DFT results

Ti<sub>2</sub>MgN<sub>3</sub> (space group Immm), spin-orbit: if heavy by phonons alone in r2SCAN, at 300 K -> electron-phonon resistivity ρ<sub>e</sub>-ph at T = 300 K 26.29 uOhm cm, electronic mean free path ℓ at T = 300 K from r²SCAN, with any spin–orbit coupling correction included 5.5 nm
LaRhC (space group P42/mmc), spin-orbit: if heavy by phonons alone in r2SCAN, at 300 K -> electron-phonon resistivity ρ<sub>e</sub>-ph at T = 300 K 15.51 uOhm cm, electronic mean free path ℓ at T = 300 K from r²SCAN, with any spin–orbit coupling correction included 9.6 nm
Sc2SeS (space group R-3m), spin-orbit: if heavy by phonons alone in r2SCAN, at 300 K -> electron-phonon resistivity ρ<sub>e</sub>-ph at T = 300 K 46.47 uOhm cm, electronic mean free path ℓ at T = 300 K from r²SCAN, with any spin–orbit coupling correction included 3.9 nm
Ga<sub>2</sub>Zn<sub>4</sub>VNb (space group P4/mmm), spin-orbit: if heavy by phonons alone in r2SCAN, at 300 K -> electron-phonon resistivity ρ<sub>e</sub>-ph at T = 300 K 8.71 uOhm cm, electronic mean free path ℓ at T = 300 K from r²SCAN, with any spin–orbit coupling correction included 21.1 nm
Be12BC5 (space group P-3m1), spin-orbit: if heavy by phonons alone in r2SCAN, at 300 K -> electron-phonon resistivity ρ<sub>e</sub>-ph at T = 300 K 23.50 uOhm cm, electronic mean free path ℓ at T = 300 K from r²SCAN, with any spin–orbit coupling correction included 21.0 nm
ordered Ta<sub>0.5</sub>Nb<sub>0.5</sub>Zn<sub>2</sub>Ga (space group P4/mmm), spin-orbit: if heavy by the Boltzmann equation for a metal (on r2SCAN's electron-phonon coupling, with PBEsol's spin-orbit correction) -> electron-phonon resistivity ρ<sub>e</sub>-ph at T = 300 K 7.33 uOhm cm, phonon-limited resistivity at 300 K along the most conductive direction (r2SCAN, with any spin-orbit correction) 7.04 uOhm cm, resistivity along the most resistive direction divided by that along the least resistive (r²SCAN, any spin-orbit correction included) 1.14, electronic mean free path ℓ at T = 300 K from r²SCAN, with any spin–orbit coupling correction included 24.4 nm, electron transport relaxation time τ<sub>tr</sub> at 300 K (Drude model, r2SCAN, incl. any SOC correction) 25.6 fs, r2SCAN square-wire resistivity ρ (w = 8 nm, T = 300 K, any SOC correction included) 28.0 uOhm cm
PtLi<sub>2</sub>Ge (space group F-43m), spin-orbit: if heavy by the Boltzmann equation for a metal (on r2SCAN's electron-phonon coupling, with PBEsol's spin-orbit correction) -> electron-phonon resistivity ρ<sub>e</sub>-ph at T = 300 K 12.99 uOhm cm, phonon-limited resistivity at 300 K along the most conductive direction (r2SCAN, with any spin-orbit correction) 12.99 uOhm cm, resistivity along the most resistive direction divided by that along the least resistive (r²SCAN, any spin-orbit correction included) 1.00, electronic mean free path ℓ at T = 300 K from r²SCAN, with any spin–orbit coupling correction included 7.1 nm, electron transport relaxation time τ<sub>tr</sub> at 300 K (Drude model, r2SCAN, incl. any SOC correction) 7.1 fs, r2SCAN square-wire resistivity ρ (w = 8 nm, T = 300 K, any SOC correction included) 23.9 uOhm cm
Al3Si2 (space group Pmma), spin-orbit: if heavy by phonons alone in r2SCAN, at 300 K -> electron-phonon resistivity ρ<sub>e</sub>-ph at T = 300 K 10.63 uOhm cm, electronic mean free path ℓ at T = 300 K from r²SCAN, with any spin–orbit coupling correction included 14.0 nm
Co<sub>5</sub>Si<sub>9</sub>P (space group R3m), spin-orbit: if heavy by phonons alone in r2SCAN, at 300 K -> electron-phonon resistivity ρ<sub>e</sub>-ph at T = 300 K 11.86 uOhm cm, electronic mean free path ℓ at T = 300 K from r²SCAN, with any spin–orbit coupling correction included 10.6 nm
Ta<sub>2</sub>CP (space group P6<sub>3</sub>/mmc), spin-orbit: if heavy by the Boltzmann equation for a metal (on r2SCAN's electron-phonon coupling, with PBEsol's spin-orbit correction) -> electron-phonon resistivity ρ<sub>e</sub>-ph at T = 300 K 17.88 uOhm cm, phonon-limited resistivity at 300 K along the most conductive direction (r2SCAN, with any spin-orbit correction) 16.64 uOhm cm, resistivity along the most resistive direction divided by that along the least resistive (r²SCAN, any spin-orbit correction included) 1.12, electronic mean free path ℓ at T = 300 K from r²SCAN, with any spin–orbit coupling correction included 7.3 nm, electron transport relaxation time τ<sub>tr</sub> at 300 K (Drude model, r2SCAN, incl. any SOC correction) 9.2 fs, r2SCAN square-wire resistivity ρ (w = 8 nm, T = 300 K, any SOC correction included) 29.2 uOhm cm
PtLiTe (space group F-43m), spin-orbit: if heavy by the Boltzmann equation for a metal (on r2SCAN's electron-phonon coupling, with PBEsol's spin-orbit correction) -> electron-phonon resistivity ρ<sub>e</sub>-ph at T = 300 K 22.62 uOhm cm, phonon-limited resistivity at 300 K along the most conductive direction (r2SCAN, with any spin-orbit correction) 22.62 uOhm cm, resistivity along the most resistive direction divided by that along the least resistive (r²SCAN, any spin-orbit correction included) 1.00, electronic mean free path ℓ at T = 300 K from r²SCAN, with any spin–orbit coupling correction included 5.8 nm, electron transport relaxation time τ<sub>tr</sub> at 300 K (Drude model, r2SCAN, incl. any SOC correction) 7.2 fs, r2SCAN square-wire resistivity ρ (w = 8 nm, T = 300 K, any SOC correction included) 34.7 uOhm cm
gamma-BeCu, spin-orbit: if heavy by phonons alone in r2SCAN, at 300 K -> electron-phonon resistivity ρ<sub>e</sub>-ph at T = 300 K 3.89 uOhm cm, electronic mean free path ℓ at T = 300 K from r²SCAN, with any spin–orbit coupling correction included 17.0 nm
PdPtBe4 (space group F-43m), spin-orbit: if heavy by the Boltzmann equation for a metal (on r2SCAN's electron-phonon coupling, with PBEsol's spin-orbit correction) -> electron-phonon resistivity ρ<sub>e</sub>-ph at T = 300 K 16.15 uOhm cm, phonon-limited resistivity at 300 K along the most conductive direction (r2SCAN, with any spin-orbit correction) 16.15 uOhm cm, resistivity along the most resistive direction divided by that along the least resistive (r²SCAN, any spin-orbit correction included) 1.00, electronic mean free path ℓ at T = 300 K from r²SCAN, with any spin–orbit coupling correction included 5.7 nm, electron transport relaxation time τ<sub>tr</sub> at 300 K (Drude model, r2SCAN, incl. any SOC correction) 6.4 fs, r2SCAN square-wire resistivity ρ (w = 8 nm, T = 300 K, any SOC correction included) 26.9 uOhm cm
Co<sub>4</sub>Ca (space group I4/mmm) by phonons alone in PBEsol, with the spins held in order, at 300 K -> electron-phonon resistivity ρ<sub>e</sub>-ph at T = 300 K 9.17 uOhm cm, phonon-limited electron mean free path at 300 K 25.9 nm
Ni<sub>8</sub>Co (space group I4/mmm) by phonons alone in PBEsol, with the spins held in order, at 300 K -> electron-phonon resistivity ρ<sub>e</sub>-ph at T = 300 K 1.87 uOhm cm, phonon-limited electron mean free path at 300 K 71.1 nm
BiSc<sub>3</sub>As<sub>2</sub> (space group P-3m1), spin-orbit: if heavy by the Boltzmann equation for a metal (on r2SCAN's electron-phonon coupling, with PBEsol's spin-orbit correction) -> electron-phonon resistivity ρ<sub>e</sub>-ph at T = 300 K 39.81 uOhm cm, phonon-limited resistivity at 300 K along the most conductive direction (r2SCAN, with any spin-orbit correction) 32.22 uOhm cm, resistivity along the most resistive direction divided by that along the least resistive (r²SCAN, any spin-orbit correction included) 2.34, electronic mean free path ℓ at T = 300 K from r²SCAN, with any spin–orbit coupling correction included 9.4 nm, electron transport relaxation time τ<sub>tr</sub> at 300 K (Drude model, r2SCAN, incl. any SOC correction) 18.6 fs, r2SCAN square-wire resistivity ρ (w = 8 nm, T = 300 K, any SOC correction included) 66.3 uOhm cm
Be<sub>6</sub>Pt<sub>2</sub>Pd (space group C222), spin-orbit: if heavy by the Boltzmann equation for a metal (on r2SCAN's electron-phonon coupling, with PBEsol's spin-orbit correction) -> electron-phonon resistivity ρ<sub>e</sub>-ph at T = 300 K 20.38 uOhm cm, phonon-limited resistivity at 300 K along the most conductive direction (r2SCAN, with any spin-orbit correction) 18.17 uOhm cm, resistivity along the most resistive direction divided by that along the least resistive (r²SCAN, any spin-orbit correction included) 1.29, electronic mean free path ℓ at T = 300 K from r²SCAN, with any spin–orbit coupling correction included 9.7 nm, electron transport relaxation time τ<sub>tr</sub> at 300 K (Drude model, r2SCAN, incl. any SOC correction) 12.6 fs, r2SCAN square-wire resistivity ρ (w = 8 nm, T = 300 K, any SOC correction included) 31.0 uOhm cm
RhMnTe (space group F-43m) by phonons alone in PBEsol, with the spins held in order, at 300 K -> electron-phonon resistivity ρ<sub>e</sub>-ph at T = 300 K 42.81 uOhm cm
LaTh3C2N2 (space group R-3m), spin-orbit: if heavy by the Boltzmann equation for a metal (on r2SCAN's electron-phonon coupling, with PBEsol's spin-orbit correction) -> electron-phonon resistivity ρ<sub>e</sub>-ph at T = 300 K 41.12 uOhm cm, phonon-limited resistivity at 300 K along the most conductive direction (r2SCAN, with any spin-orbit correction) 40.39 uOhm cm, resistivity along the most resistive direction divided by that along the least resistive (r²SCAN, any spin-orbit correction included) 1.06, 300 K mean free path of conduction electrons 5.8 nm, electron transport relaxation time τ<sub>tr</sub> at 300 K (Drude model, r2SCAN, incl. any SOC correction) 9.0 fs, r2SCAN square-wire resistivity ρ (w = 8 nm, T = 300 K, any SOC correction included) 66.8 uOhm cm
Be<sub>4</sub>PdB (space group R3m), spin-orbit: if heavy by phonons alone in r2SCAN, at 300 K -> electron-phonon resistivity ρ<sub>e</sub>-ph at T = 300 K 19.01 uOhm cm, electronic mean free path ℓ at T = 300 K from r²SCAN, with any spin–orbit coupling correction included 7.6 nm
Hf4BN3 (space group Pm-3m), spin-orbit: if heavy by the Boltzmann equation for a metal (on r2SCAN's electron-phonon coupling, with PBEsol's spin-orbit correction) -> electron-phonon resistivity ρ<sub>e</sub>-ph at T = 300 K 22.07 uOhm cm, phonon-limited resistivity at 300 K along the most conductive direction (r2SCAN, with any spin-orbit correction) 22.07 uOhm cm, resistivity along the most resistive direction divided by that along the least resistive (r²SCAN, any spin-orbit correction included) 1.00, electronic mean free path ℓ at T = 300 K from r²SCAN, with any spin–orbit coupling correction included 6.0 nm, electron transport relaxation time τ<sub>tr</sub> at 300 K (Drude model, r2SCAN, incl. any SOC correction) 6.9 fs, r2SCAN square-wire resistivity ρ (w = 8 nm, T = 300 K, any SOC correction included) 33.6 uOhm cm
RhFe<sub>3</sub> (space group Pm-3n) by phonons alone in PBEsol, with the spins held in order, at 300 K -> electron-phonon resistivity ρ<sub>e</sub>-ph at T = 300 K 22.47 uOhm cm, phonon-limited electron mean free path at 300 K 7.8 nm
FeCo2 (space group I4/mmm) by phonons alone in PBEsol, with the spins held in order, at 300 K -> electron-phonon resistivity ρ<sub>e</sub>-ph at T = 300 K 2.54 uOhm cm, phonon-limited electron mean free path at 300 K 55.2 nm
niobium digermanide (space group P6<sub>2</sub>22), spin-orbit: if heavy by phonons alone in r2SCAN, at 300 K -> electron-phonon resistivity ρ<sub>e</sub>-ph at T = 300 K 57.15 uOhm cm, 300 K mean free path of conduction electrons 4.0 nm; vs expt.: resistivity 67 μΩ cm (CrSi2 type, 298 K)
ZnSc<sub>2</sub>B<sub>6</sub> (space group P6/mmm), spin-orbit: if heavy by phonons alone in r2SCAN, at 300 K -> electron-phonon resistivity ρ<sub>e</sub>-ph at T = 300 K 19.00 uOhm cm, electronic mean free path ℓ at T = 300 K from r²SCAN, with any spin–orbit coupling correction included 10.3 nm
Au<sub>5</sub>IrFe<sub>2</sub> (space group P4/mmm) by phonons alone in PBEsol, with the spins held in order, at 300 K -> electron-phonon resistivity ρ<sub>e</sub>-ph at T = 300 K 22.51 uOhm cm, phonon-limited electron mean free path at 300 K 10.0 nm
BeZrB (space group P6<sub>3</sub>/mmc), spin-orbit: if heavy by phonons alone in r2SCAN, at 300 K -> electron-phonon resistivity ρ<sub>e</sub>-ph at T = 300 K 14.14 uOhm cm, electronic mean free path ℓ at T = 300 K from r²SCAN, with any spin–orbit coupling correction included 7.5 nm
AlRu<sub>4</sub>Si<sub>3</sub> (space group R-3m), spin-orbit: if heavy by phonons alone in r2SCAN, at 300 K -> electron-phonon resistivity ρ<sub>e</sub>-ph at T = 300 K 6.18 uOhm cm, electronic mean free path ℓ at T = 300 K from r²SCAN, with any spin–orbit coupling correction included 27.4 nm
Cu3Al (space group P63/mmc), spin-orbit: if heavy by phonons alone in r2SCAN, at 300 K -> electron-phonon resistivity ρ<sub>e</sub>-ph at T = 300 K 4.24 uOhm cm, electronic mean free path ℓ at T = 300 K from r²SCAN, with any spin–orbit coupling correction included 20.2 nm
LiMgTi4N6 (space group Pmmm), spin-orbit: if heavy by phonons alone in r2SCAN, at 300 K -> electron-phonon resistivity ρ<sub>e</sub>-ph at T = 300 K 47.91 uOhm cm, electronic mean free path ℓ at T = 300 K from r²SCAN, with any spin–orbit coupling correction included 5.6 nm
Zr5BC4 (space group I4/m), spin-orbit: if heavy by phonons alone in r2SCAN, at 300 K -> electron-phonon resistivity ρ<sub>e</sub>-ph at T = 300 K 11.51 uOhm cm, electronic mean free path ℓ at T = 300 K from r²SCAN, with any spin–orbit coupling correction included 16.6 nm
Sc<sub>3</sub>P<sub>2</sub>S (space group P-3m1), spin-orbit: if heavy by phonons alone in r2SCAN, at 300 K -> electron-phonon resistivity ρ<sub>e</sub>-ph at T = 300 K 14.94 uOhm cm, electronic mean free path ℓ at T = 300 K from r²SCAN, with any spin–orbit coupling correction included 14.5 nm